Calculated properties

derived from AMSET without the carriers' screening of phonons (r2SCAN's bands fitted to HSE06's, with spin-orbit coupling), and from the phonons' Boltzmann equation (r2SCAN) predicts that SrTa8O14 (space group Pbam) has a peak p-type ZT at 600 K with the lattice thermal conductivity scaled from 300 K of 0.0267.

derived from AMSET without the carriers' screening of phonons (r2SCAN's bands fitted to HSE06's, with spin-orbit coupling), and from the phonons' Boltzmann equation (r2SCAN) gives half-Heusler TaFeSb a peak p-type ZT at 600 K with the lattice thermal conductivity scaled from 300 K of 0.272.